First-principles data

AgCuO2 (Pmna) by PBEsol -> E_f -0.37 eV/atom